Calculated properties

crystal	case	theory	length of the new Si-Br bond in the product [Å]
Si(100) 2×1 with both atoms of every dimer bearing one H	etch step (*Si)2(*SiH)SiH + HBr(g) → (*Si)2(*SiH)SiBr + H2(g) (HBr replacing H), cell area 1.18 nm²	r2SCAN+rVV10	2.25